DFT results

Mn₃Sn(0001) [P6₃/mmc], film thickness 8.5 Å / PET-OMat-S (machine-learned potential) / E_surf: 1.38 J/m^2
CSi2 [P3m1], (11-20) surface, 8.0 Å film / Tersoff (force field) / E_surf: 1.36 J/m^2
TaNbO5 [Pmn21], (100) surface, 3.8 Å film / LDA / E_surf: 0.74 J/m^2
ThRu₂Ge₂(100) [I4/mmm], film thickness 6.4 Å / PBEsol / E_surf: 2.11 J/m^2